Simulation summary

crystal, symmetry, case, theory, remark, result
β-GaSe, P63/mmc, "C substituting for Se, 1 in 16", DFT (LDA), doubtful: it includes the strain energy of another functional's geometry, substitution energy 4.33 eV
scandium sesquiselenide (Sc2Se3), "P-3m1, trigonal", "free-standing 2D crystal, layer count 3", HSE06+D3, -, mean distance to the nearest neighbour 2.646 Å; height between the outermost atoms 25.54 Å; mean spacing of the layers 9.655 Å
Hg2OS, "I-42d, tetragonal", -, vdW-DF-cx, -, volume 21.4 Å³ per atom
1T-silicon ditelluride, -, "Cl replacing Te (Cl_Te), 1/18 substitution", DFT (LDA), -, density of states within about 0.4 eV of the Fermi level 0.391 states/eV per atom
ordered CdS0.75Se0.25, "R3m, rhombohedral", "neutral Cd vacancy defect (v_Cd) (site 1 of 8), 48-site supercell", DFT (r2SCAN), -, mean outward shift of the defect site's first shell of neighbours -0.070 Å; largest shift of a host atom 0.148 Å
Pb3Hf2TiO9, P3m1, "neutral Ti-on-Pb antisite (site 1 of 3), 30-atom cell", DFT (r2SCAN), -, mean outward shift of the defect site's first shell of neighbours -0.035 Å; largest shift of a host atom 0.089 Å
CaCuZnAl, R3m, "(11-20) surface, 6.4 Å film", DFT (r2SCAN), -, work function 4.02 eV
ordered ScTe0.25Se0.75, "Pm-3m, cubic", -, PET-OMat-S (machine-learned potential), doubtful: the cell and its end members may not have kept one structure, energy of mixing from ScSe and ScTe in the Fm-3m structure 46.90 meV/atom